compound; symmetry; case; functional; remark; isotropic ⁴³Ca hyperfine coupling a [MHz]; axial ⁴³Ca hyperfine coupling b (A∥ = a + 2b) [MHz]
monoclinic Ga2O3; -; vacancy–calcium complex (V_O–Ca_Ga), charge +2, spin 1/2, on the Ga site with 4 O at a mean 1.84 Å and the O site with 3 Ga at a mean 1.91 Å, about C1 symmetry, nucleus: Ca with 5 O at 2.10 to 2.71 Å, part of the defect, 2.34 Å from the atom with the most spin; PBEsol on HSE06 geometries; the isotropic part lacks core polarization; 2.36; -0.14
AlN; -; germanium–calcium complex (Ge_Al–Ca_Al), charge +1, spin 1/2, about C1 symmetry, nucleus: Ca with 5 N at 2.17 to 2.90 Å, part of the defect, 2.21 Å from the atom with the most spin; hybrid DFT (HSE06); the isotropic part lacks core polarization; -19.5; -8.29
rutile SnO2; P4_2/mnm; calcium dopant on a tin site, charge +1, spin 3/2, about Cs symmetry, nucleus: Ca with 6 O at 2.16 to 2.36 Å, part of the defect, 2.29 Å from the atom with the most spin; DD-PBE0 on HSE06 geometries; "the ground state is unsure; the isotropic part lacks core polarization"; 2.91; -0.09
m-HfO2; -; lithium–calcium complex (Li_i–Ca_Hf), charge 0, spin 1/2, about C1 symmetry, nucleus: Ca with 7 O at 2.21 to 2.41 Å and 1 Li at 2.34 Å, part of the defect, 2.36 Å from the atom with the most spin; DD-PBE0 on HSE06 geometries; "this charge is never the stable one; the isotropic part lacks core polarization"; -2.42; -1.68